Q: What does r2SCAN+rVV10 give for Pt₂Ti₂GeSi₃ (space group No. 6) (remark: doubtful: it includes the strain energy of another functional's geometry)?
A: The formation energy from the elements is -0.6 eV/atom.

Q: What does AM05 give for Ru₂AlO₄ (space group No. 227)?
A: The electronic density of states near the Fermi level (within about 0.4 eV) is 0.542 states/eV per atom, the spin polarization near the Fermi level is -29.13 % and the max. atomic spin moment ms is 0.495 Bohr magnetons.